| Crystal | Space group | Functional | Remark | TO(Γ) frequency [cm^-1] |
|---|---|---|---|---|
| KNb<sub>3</sub>O<sub>8</sub> | Cmcm, orthorhombic | DFT (r2SCAN) | the highest polar mode's | 993 |
| zero-dimensional perovskite Cs4PbBr6 | R-3c | revPBE+D3 | the highest polar mode's | 102 |